When trigonal TiPt₂Se₄Te₂ (space group P-3m1, #164) (-2% uniaxial deformation along [11-20]) is calculated with r²SCAN+D3(BJ), the mean transverse strain is 0.774 %.
When InAlP2 (space group P3m1) (-2.25% uniaxial strain along [0001]) is calculated with r2SCAN, the mean transverse strain is 0.487 %.
We ran r2SCAN on tetragonal CsZn₄BiAs₂ (space group P4/mmm, #123) (-2% uniaxial deformation along [001]) and found that its mean transverse strain is 0.395 %.
We ran r²SCAN+D3(BJ) on trigonal Sn₂PtS₃Se₃ (space group P3m1, #156) (-2.4% uniaxial deformation along [0001]) and found that its mean transverse strain is 0.245 %.
We ran r2SCAN on rhombohedral Mo₂Cr₃Fe (space group R-3m, #166) (+1.5% uniaxial deformation along [11-20]) and found that its mean transverse strain is -0.499 %.
When rhombohedral In₆WO₁₂ (space group R-3, #148) (-3.6% uniaxial deformation along [0001]) is calculated with r2SCAN, the mean transverse strain is 1.281 %.
We ran r2SCAN on rhombohedral MgPb₃SnS₅ (space group R3m, #160) (-3.6% uniaxial deformation along [0001]) and found that its mean transverse strain is 1.270 %.
We ran r2SCAN on zinc(II) oxide (+0.5% uniaxial deformation along [1-100]) and found that its mean transverse strain is -0.185 %.
We ran r²SCAN+D3(BJ) on trigonal PtSnTe₃S (space group P3m1, #156) (+0.5% uniaxial deformation along [11-20]) and found that its mean transverse strain is -0.240 %.
We ran r²SCAN+D3(BJ) on trigonal Mo₃SnS₇Te (space group P3m1, #156) (-0.5% uniaxial deformation along [1-100]) and found that its mean transverse strain is 0.110 %.
When tetragonal Co₄Ga₃Ge (space group P4/mmm, #123) (+1% uniaxial deformation along [110]) is calculated with r2SCAN, the mean transverse strain is -0.308 %.
When tetragonal Li₄OBr₂ (space group I4/mmm, #139) (+1.5% uniaxial deformation along [110]) is calculated with HSE06, the mean transverse strain is -0.466 %.
We ran r2SCAN on trigonal Ti₆O (space group P-31m, #162) (-1% uniaxial deformation along [11-20]) and found that its mean transverse strain is 0.314 %.
We ran HSE06 on KB3S5 (space group P1) (+2.4% uniaxial strain along [010]) and found that its mean transverse strain is -0.407 %.
When trigonal ZrSn₂S₄Se₂ (space group P3m1, #156) (+3% uniaxial deformation along [11-20]) is calculated with r²SCAN+D3(BJ), the mean transverse strain is -0.766 %.
We ran r²SCAN+D3(BJ) on 1T-tin(IV) selenide (+2.25% uniaxial deformation along [1-100]) and found that its mean transverse strain is -0.636 %.